Computed values

A (110)-oriented surface of Y4PtIn3 in P4/mmm, No. 123 (slab thickness = 7.5 Å) was studied in GGA-PBEsol, where its DOS within ~0.2 eV of EF equals 0.914 states/eV per atom.

Within HSE06, a (100)-oriented surface of ScB4 in P4/mbm, No. 127 (slab thickness = 3.5 Å) (remark: doubtful) is found to have a computed smallest direct gap of 0.469 eV.